Within DFT (r2SCAN), Si-site Zr in beta-silicon nitride (spin-polarized, total moment 0 μB at charge state 0 and 1 μB at charge state -1) is found to have a mass-weighted displacement ΔQ between the charge states (0/-1) of 1.80 amu^½ Å and a largest displacement of an atom between the charge states (0/-1) of 0.14 Å.

Within B3LYP-D4/C-PCM with no outer waters, the aqueous species Mn(C2H3O2)(H2O)4⁺ (distorted octahedral, sextet, ligand bound by 2 carboxyl O; ligand, in any protonation state: acetate) is found to have a highest harmonic wavenumber of 3831 cm-1.

Within DFT (PBEsol), Mn solute atom at the Σ3 (111) symmetric tilt grain boundary about [1-10] in fcc Rh (one impurity atom per 0.75 nm²) (remark: the same calculation in r2SCAN missed its lab check) is found to have a segregation energy from a substitutional site in bulk Rh (negative if bound) (most stable site) of -0.06 eV.

Trimethoxy(propyl)silane adsorbed on amorphous Ta2O5 surface with an OH density of 4.7 nm⁻² (1.27 nm² of surface per supercell) was studied in r2SCAN+rVV10 (remark: one patch of a glass that a learned potential made; the slab has a lower form), where its shortest distance from the molecule's O to the surface's Ta equals 2.35 Å, its shortest distance from the molecule's O to the surface's H equals 1.84 Å, its elongation of the molecule's most stretched Si-O bond on adsorption equals 4 % and its net Bader charge of the adsorbed molecule equals 0.08 e.